First-principles data

Calculations on a substitutional Co impurity (Co_Si) in Si (charge 0, spin 1/2, about C3v symmetry, nucleus: Si with 4 Si at 2.36 to 2.38 Å, 5.92 Å from the atom with the most spin, mean of 6 alike) with HSE06 (remark: not fully relaxed; may be spin-contaminated; the isotropic part lacks core polarization) yield an isotropic ²⁹Si hyperfine coupling a of 4.37 MHz and an axial ²⁹Si hyperfine coupling b (A∥ = a + 2b) of 2.79 MHz.